{"compound": "Ru₃CuNi₂Pt₂", "space_group": "Fmmm", "system": "(001)-plane biaxial strain: +1%", "method": "DFT-PBEsol", "distance from ruthenium to the furthest atom in its first coordination sphere [angstrom]": 2.656, "ε_⊥ (normal to the (001) plane) [%]": -1.176}